With ωB97X-D3(BJ), we obtain for TiH$_{2}$I$_{2}$ + AlH$_{3}$ → TiH$_{3}$I + AlH$_{2}$I (gas-phase ligand exchange) a new Ti–H bond length in the first product of 1.68 Å, a Mayer bond order (MBO) of the newly formed Ti–H bond in the first product of 0.97, a Hirshfeld stockholder charge on the first product's titanium atom of 0.46 e, a new Al–I bond length in the second product of 2.45 Å, a BO_Mayer(Al–I) of the new bond in product 2 of 1.20 and a q(Al) (Hirshfeld, second product) of 0.46 e.